We ran r²SCAN+rVV10 on a loss peak (mostly the O-H stretch of hydrogen-bonded OH bonded to Si; the higher in wavenumber of 2 such) in the infrared difference spectrum (after less before, reacting groups only, field normal to the surface, 20 cm-1 line width) of the step Zr-O-H* + HfCl4 → Zr-O-HfCl3* + HCl (earlier: ZrCl4 binds at O-H and loses Cl as HCl, then H2O replaces the grafted group's Cl with OH, releasing HCl (three times)) on α-cristobalite SiO2(101) with 4.9 single silanols per nm² (1.6 nm² cell) (remark: such values missed their lab check in r2SCAN+rVV10; the product may have lower forms) and found that its harm. freq. is 3370 cm⁻¹.
When the band of the symmetric Hf-Cl stretch of Cl bonded to Hf (one mode per cell) at the reacting site after the step O-H* + HfCl4 → O-HfCl3* + HCl on β-Si3N4(0001) functionalized with OH at 6.0/nm² and NH at 6.0/nm² (slab model with a cell area of 1.5 nm²) is calculated with r²SCAN+rVV10 (remark: such values missed their lab check in r2SCAN+rVV10; the product may have lower forms; less sure, as it couples to atoms that were held), the harm. freq. is 373 cm⁻¹.